Calculated properties

V3S (I-42m, tetragonal), (110) facet by r2SCAN meta-GGA => surface formation energy 1.75 J/m²
ZnAlAsTe (Pmn21, orthorhombic), (120) facet by r2SCAN meta-GGA => surface formation energy 0.47 J/m²
Ni5Al6 (Cmcm) by r2SCAN meta-GGA => mass density 5.50 g/cc, energy above the lowest-energy combination of other phases 4 meV atom⁻¹, cohesive energy per atom 4.73 eV atom⁻¹, DOS at EF 0.32 per eV per atom
Ta4V2Ni16Ge7 (I4/mmm, tetragonal) by r2SCAN meta-GGA => net spin moment 0.00 μB/atom
SnO(SO4) (P4122, tetragonal) by HSE06 hybrid DFT => calculated band gap 4.02 eV
Li2TiN2 (P-3m1, trigonal), neutral V_N, under nitrogen-rich conditions by r2SCAN meta-GGA => formation energy E_f 3.12 eV
Mg5CdSn6As12 (I-4, tetragonal) by r2SCAN meta-GGA => calculated band gap 0.44 eV
Ti2V2Au6N3 (R-3m) by r2SCAN meta-GGA => compression modulus 179 GPa
Pt2Br3F5 (P21, monoclinic) by rev-vdW-DF2 => volume per atom 18.5 Å³/atom
In2SbS2 (P-3m1, trigonal) by r²SCAN+rVV10 => modulus of elasticity in shear 16 GPa, elastic modulus 40 GPa
Sc3Hg4N2 (P-3m1), (0001) surface by r²SCAN+rVV10 => workfunction 4.44 eV
Zn2Sn5Te8 (R-3m) by r2SCAN meta-GGA => heat of formation -0.28 eV atom⁻¹